DFT results

formula; symmetry; case; method; mean electron effective mass [electron masses]
Re2S3Se; P-1; isolated sheet, layer count 1; DFT (LDA); 0.60